| Formula | Space group | System | Theory | Remark | e²qQ/h of ⁴⁷Ti [MHz] |
|---|---|---|---|---|---|
| anatase TiO2 | I41/amd | point defect Mn_Ti, charge -1, spin 2, about D2d symmetry, nucleus: Ti with 6 O at 1.92 to 2.02 Å, 3.02 Å from the atom with the most spin, mean of 4 alike | r2SCAN on HSE06 geometries | not checked against measurements | -2.95 |